First-principles data

With r2SCAN, we obtain for N<sub>2</sub>ScTi<sub>2</sub> (C2/m) a formation energy of -1.71 eV per atom.

Calculations on F<sub>2</sub>OV (Cc) with derived from the RPA on the spins' coupling (on r2SCAN+U's orbitals) yield a lead of the best antiparallel order over parallel spins by the RPA of 6.7 meV per magnetic atom.

Calculations on F<sub>6</sub>NbRb (R-3) with r2SCAN yield a formation energy of -3.42 eV per atom.

With r2SCAN, we obtain for FeSi (P6/mmm) a density of 5.38 g/cm³, a cohesive energy of 4.81 eV/atom and a states at Fermi level of 0.496 per eV per atom. When FeSi (cubic, P213) is measured, the density is 6.09 g/cm³.